Calculated properties

With rVV10, we obtain for InZn3GaSe6 (R3m) an elastic stiffness c44 of 12.54 GPa and a Poisson's ratio (Hill) of 0.340. With DFT (PBEsol), we obtain for MgPd2Ga (Fm-3m) an elastic stiffness c44 of 73.32 GPa and a Poisson's ratio (Hill) of 0.396. With GFN1-xTB (tight binding), we obtain for Al4NAs2P (P3m1) an elastic stiffness c44 of 20.22 GPa, a Poisson's ratio (Hill) of 0.334, an estimated Vickers hardness (empirical correlation) of 4.083 GPa, a longitudinal sound velocity v_l (polycrystalline) of 5.764 km/s, a S-wave velocity of the polycrystalline material of 2.880 km/s and an elastic-constant Debye temperature T_D of 358.8 K. With PET-MAD-S 1.6 (machine-learned potential), we obtain for Ru3PtGeSi3 (P4mm) an elastic stiffness c44 of 59.97 GPa, a Poisson's ratio (Hill) of 0.338, a longitudinal sound velocity v_l (polycrystalline) of 5.391 km/s, a S-wave velocity of the polycrystalline material of 2.669 km/s and an elastic-constant Debye temperature T_D of 377.5 K. With DFT (PBEsol), we obtain for TiOsIrIn (F-43m) an elastic stiffness c44 of 127.2 GPa, a Poisson's ratio (Hill) of 0.306, a longitudinal sound velocity v_l (polycrystalline) of 5.113 km/s, a S-wave velocity of the polycrystalline material of 2.703 km/s and an elastic-constant Debye temperature T_D of 361.6 K. Calculations on SnSbSe3 (R-3) with rVV10 yield an elastic stiffness c44 of 10.63 GPa and a Poisson's ratio (Hill) of 0.306. Calculations on ordered Ga0.5In0.5S (R-3m) with DFT (PBEsol) yield an elastic stiffness c44 of 16.71 GPa, a Poisson's ratio (Hill) of 0.351, a longitudinal sound velocity v_l (polycrystalline) of 4.117 km/s, a S-wave velocity of the polycrystalline material of 1.974 km/s and an elastic-constant Debye temperature T_D of 242.6 K. Calculations on Al3SbAs2 (I-4m2) with PET-OMat-S (machine-learned potential) yield an elastic stiffness c44 of 43.85 GPa, a Poisson's ratio (Hill) of 0.260, an estimated Vickers hardness (empirical correlation) of 5.193 GPa, a longitudinal sound velocity v_l (polycrystalline) of 5.280 km/s, a S-wave velocity of the polycrystalline material of 3.007 km/s and an elastic-constant Debye temperature T_D of 337.4 K. Calculations on K2CaCdP2 (P-4m2) with PET-OMat-S (machine-learned potential) yield an elastic stiffness c44 of 11.74 GPa, a Poisson's ratio (Hill) of 0.251, a longitudinal sound velocity v_l (polycrystalline) of 4.140 km/s, a S-wave velocity of the polycrystalline material of 2.388 km/s and an elastic-constant Debye temperature T_D of 258.8 K. Calculations on SeAs2O6F2 (P-3) with SevenNet-l3i5+D3(BJ) (machine-learned potential) yield an elastic stiffness c44 of 15.76 GPa, a frequency of the highest optical mode at Γ in the computed cell of 796.7 1/cm and a Poisson's ratio (Hill) of 0.218. With DFT (PBEsol), we obtain for NiWF6 (R-3) an elastic stiffness c44 of 32.72 GPa, a largest single-site spin moment (m_max) of 1.365 μB, a Poisson's ratio (Hill) of 0.216, a longitudinal sound velocity v_l (polycrystalline) of 3.142 km/s, a S-wave velocity of the polycrystalline material of 1.891 km/s and an elastic-constant Debye temperature T_D of 265.2 K. With SevenNet-l3i5 (machine-learned potential), we obtain for Sc4Cu3 (R-3m) an elastic stiffness c44 of 34.15 GPa, a Poisson's ratio (Hill) of 0.357, a longitudinal sound velocity v_l (polycrystalline) of 5.160 km/s, a S-wave velocity of the polycrystalline material of 2.431 km/s and an elastic-constant Debye temperature T_D of 303.7 K. Calculations on Ba3Sn2S7 (I4/mmm) with PET-OMat-S (machine-learned potential) yield an elastic stiffness c44 of 17.66 GPa, a Poisson's ratio (Hill) of 0.318, a longitudinal sound velocity v_l (polycrystalline) of 4.064 km/s, a S-wave velocity of the polycrystalline material of 2.099 km/s and an elastic-constant Debye temperature T_D of 232.0 K. Calculations on HfTiRuZn (I4/mmm) with PET-MAD-S 1.6 (machine-learned potential) yield an elastic stiffness c44 of 64.38 GPa, a Poisson's ratio (Hill) of 0.333, a longitudinal sound velocity v_l (polycrystalline) of 4.555 km/s, a S-wave velocity of the polycrystalline material of 2.282 km/s and an elastic-constant Debye temperature T_D of 300.6 K. With DFT (PBEsol), we obtain for MgScAuCu (F-43m) an elastic stiffness c44 of 57.65 GPa, an intraband plasma frequency ω_p (isotropic average) of 5.730 eV, a bulk resistivity × MFP, directional mean of 9.710 10⁻¹⁶ Ω m², a Poisson's ratio (Hill) of 0.328, a longitudinal sound velocity v_l (polycrystalline) of 4.300 km/s and a S-wave velocity of the polycrystalline material of 2.175 km/s. Calculations on CoInSb (F-43m) with DFT (PBEsol) yield an elastic stiffness c44 of 32.81 GPa, an intraband plasma frequency ω_p (isotropic average) of 4.739 eV, a bulk resistivity × MFP, directional mean of 11.74 10⁻¹⁶ Ω m², a Poisson's ratio (Hill) of 0.333, a longitudinal sound velocity v_l (polycrystalline) of 4.307 km/s and a S-wave velocity of the polycrystalline material of 2.154 km/s. With MACE-MPA-0 (machine-learned potential), we obtain for Li2GaBO4 (I-4) an elastic stiffness c44 of 107.2 GPa, a Poisson's ratio (Hill) of 0.249, a longitudinal sound velocity v_l (polycrystalline) of 7.514 km/s, a S-wave velocity of the polycrystalline material of 4.343 km/s and an elastic-constant Debye temperature T_D of 683.4 K. Calculations on Mg4GaSn (P4/mmm) with PET-OMAD-S (machine-learned potential) yield an elastic stiffness c44 of 22.34 GPa, a Poisson's ratio (Hill) of 0.288, a longitudinal sound velocity v_l (polycrystalline) of 4.523 km/s, a S-wave velocity of the polycrystalline material of 2.470 km/s and an elastic-constant Debye temperature T_D of 284.5 K. With PBE0, we obtain for MgAl2SnAs4 (I-42m) an elastic stiffness c44 of 43.71 GPa, a frequency of the highest optical mode at Γ in the computed cell of 357.7 1/cm, a Poisson's ratio (Hill) of 0.279, a longitudinal sound velocity v_l (polycrystalline) of 5.161 km/s, a S-wave velocity of the polycrystalline material of 2.856 km/s and an elastic-constant Debye temperature T_D of 323.6 K. With PET-OMat-S (machine-learned potential), we obtain for RbNaTe (P4/nmm) an elastic stiffness c44 of 7.61 GPa, a Poisson's ratio (Hill) of 0.269, a longitudinal sound velocity v_l (polycrystalline) of 2.787 km/s, a S-wave velocity of the polycrystalline material of 1.567 km/s and an elastic-constant Debye temperature T_D of 153.8 K. Calculations on MoCuAl (P4/nmm) with MACE-MPA-0 (machine-learned potential) yield an elastic stiffness c44 of 71.52 GPa, a Poisson's ratio (Hill) of 0.315, a longitudinal sound velocity v_l (polycrystalline) of 5.871 km/s, a S-wave velocity of the polycrystalline material of 3.049 km/s and an elastic-constant Debye temperature T_D of 419.6 K. With MACE-MPA-0 (machine-learned potential), we obtain for BaLaCoO4 (I4mm) an elastic stiffness c44 of 47.73 GPa, a Poisson's ratio (Hill) of 0.300, a longitudinal sound velocity v_l (polycrystalline) of 4.701 km/s, a S-wave velocity of the polycrystalline material of 2.512 km/s and an elastic-constant Debye temperature T_D of 339.3 K. With DFT (PBEsol), we obtain for ordered In0.8Al0.2N (I-4m2) an elastic stiffness c44 of 87.83 GPa, a Poisson's ratio (Hill) of 0.317, an estimated Vickers hardness (empirical correlation) of 9.234 GPa, a longitudinal sound velocity v_l (polycrystalline) of 5.955 km/s, a S-wave velocity of the polycrystalline material of 3.082 km/s and an elastic-constant Debye temperature T_D of 422.7 K. Calculations on ZnZr3N4 (I4/mmm) with MACE-MPA-0 (machine-learned potential) yield an elastic stiffness c44 of 108.2 GPa, a Poisson's ratio (Hill) of 0.279, a longitudinal sound velocity v_l (polycrystalline) of 7.082 km/s, a S-wave velocity of the polycrystalline material of 3.922 km/s and an elastic-constant Debye temperature T_D of 572.6 K.